First-principles data

1. Sc2IrO6 (P42/mnm), (001) surface, 14.0 Å film: HSE06 computed bandgap 0.0 eV
2. SnGa5Ba5 (P-6m2, #187), neutral Sn antisite on the Ga site (4-fold site), pure-element reservoirs, 33-atom supercell: HSE06 (remark: doubtful: it includes the strain energy of another functional's geometry) formation enthalpy -0.1 eV
3. Mg2GaIn3O8 (R3m): HSE06 E_onset (α = 10 μm⁻¹) 4.943 eV, reflectivity at 589 nm 8.585 %, index of refraction at 589 nm 1.829, Im(ñ) at 589 nm 0.000, index of refraction at 193 nm 1.961, Im(ñ) at 193 nm 0.303
4. GaAg3Sr(100) surface (I4mm, #107), 7.0 Å slab: r2SCAN electronic DOS in a window of about ±0.2 eV centered on the Fermi energy 0.506 states/eV per atom
5. InPb2I5 (Fmmm), neutral I interstitial, 32-atom cell: LAK computed max. energy gap near E_F 0.928 eV, computed E_LUMO − E_HOMO 0.000 eV
6. Cu3AsS4 (P-43m), Si substituting for Cu, 1 in 12: r2SCAN lattice parameter a 5.310 Å, ⟨d_NN⟩ (dopant site, 4-fold coordination) 2.123 Å, volumetric strain based on volume per atom 2.880 %
7. AlZnZr2 (Amm2, #38): HSE12s computed bandgap 0.0 eV
8. SrLa4 (I4/mmm), (110) surface, 7.8 Å film: r2SCAN (remark: doubtful) electronic DOS in a window of about ±0.2 eV centered on the Fermi energy 1.419 states/eV per atom
9. NaGeSbO5 (C2/c, #15), Al replacing Ge, 1/6 substitution: r2SCAN (remark: doubtful) energy of substitution -1.0 eV
10. Al2W3NbTa2 (C2, #5): rev-vdW-DF2 electronic DOS in a window of about ±0.4 eV centered on the Fermi energy 0.908 states/eV per atom
11. FeInCu2Se4(100) surface (I-42m, #121), 14.1 Å slab: HSE06 largest atomic spin magnetic moment 3.855 μ_B
12. ε1-Cu3Ge(100) surface, 6.2 Å slab: PBEsol work function 4.8 eV; vs measured: Cu3Ge (Pmmn): work function = 4.47 eV (epitaxial film on sapphire, average value, Kelvin probe force microscopy)
13. Ni2FeB2 (C2/m, #12): r2SCAN electronic DOS in a window of about ±0.4 eV centered on the Fermi energy 0.447 states/eV per atom, spin polarisation in the vicinity of the Fermi level -30.95 %, largest atomic spin magnetic moment 2.228 μ_B
14. fully lithiated graphite (LiC6), (10-10) slab, 11.2 Å slab: PET-OMat-S (machine-learned potential) specific surface energy 3.8 J/m^2
15. Ni2YLa2B2N3 (I4/mmm, #139), C replacing N (next to 1 B), 1/15 substitution: r2SCAN electronic DOS in a window of about ±0.4 eV centered on the Fermi energy 0.368 states/eV per atom
16. Pb3Mg2S3Se2 (C2/m, #12), Br replacing S (next to 3 Mg and 3 Pb), 1/9 substitution: r2SCAN energy of substitution 0.7 eV
17. Ni2Hf2Mg, (100) surface slab, roughly 7 angstroms thick, using the ordered phase's crystallographic axes, outermost hafnium atoms replaced by zirconium: PBEsol work function 3.8 eV
18. CoMn2 (I41/amd, #141): r2SCAN (remark: not the ground state; doubtful: it relaxed to a cell whose proportions differ from the given one's by over 8%) electronic DOS in a window of about ±0.4 eV centered on the Fermi energy 0.629 states/eV per atom, spin polarisation in the vicinity of the Fermi level -49.09 %, elastic constant C11 87.17 GPa, elastic constant C12 114.2 GPa, elastic constant C13 77.00 GPa, elastic constant C33 154.2 GPa
19. Au4ZrLi (F-43m, #216): MACE-MPA-0 (machine-learned potential) Poisson's ratio from the Hill-averaged bulk and shear moduli 0.382, longitudinal sound speed in the polycrystalline material 3.374 km/s, v_t (polycrystal) 1.475 km/s, Θ_D (elastic) 185.2 K
20. MAX-phase GaTa2C, Re replacing Ta, 1/16 substitution: PBEsol electronic DOS in a window of about ±0.4 eV centered on the Fermi energy 0.371 states/eV per atom
21. LaCuZnGa2 (I-4m2), (100) surface, 6.4 Å film: PBEsol specific surface energy 1.4 J/m^2
22. Cu2Pt3(10-10) surface (P-3m1, #164), 9.4 Å slab: PBEsol computed bandgap 0.0 eV
23. SnIn3Zn4Ba2 (P-4m2, #115), Au replacing Zn (site 2 of 3), 1/16 substitution: PBEsol electronic DOS in a window of about ±0.4 eV centered on the Fermi energy 0.420 states/eV per atom
24. orthorhombic KCNS(010) surface, 6.6 Å slab: vdW-DF-C09 electron affinity χ 1.6 eV